Simulation summary

compound & case & theory & Wiberg bond order from Pb to the ligand's O & Wiberg bond order from Pb to hydroxide & lowest Wiberg bond order from Pb to water & highest Wiberg bond order from Pb to water \\
\hline
aqueous [Pb(HO2)(OH)(H2O)2] & distorted seesaw, singlet, ligand bound by 1 O, protonated at O; ligand, in any protonation state: peroxide & ωB97M-V/SMD//B3LYP-D4 with no outer waters & 0.46 & 0.51 & 0.17 & 0.19 \\